Calculated properties

crystal  system  theory  remark  spin-only total magnetic moment of the supercell, charge state 0 [μ_B]  shortest C···C separation across the vacancy, charge state 0 [Å]  largest atomic Hirshfeld spin population, on C, charge state 0 [μ_B]
a Si vacancy near the interface of SiO2 on 4H-SiC(1-100)  3.7 Å into the 4H-SiC from interface 1, at a site bonded to 4 C  HSE06 hybrid DFT  one site in one model; the defect moves or rebonds away from this site  2  1.56  0.47